PdAg4Au3 [C2/m, monoclinic] | r2SCAN meta-GGA | formation energy per atom -0.1 eV/atom